Simulation summary

Crystal	Space group	System	Functional	Result
CuBi2S4	-	isolated sheet	DFT-LDA	work function 6.10 eV
LaLuTi2O6	P4/mmm	-	GGA-PBE	volume 11.9 Å³ per atom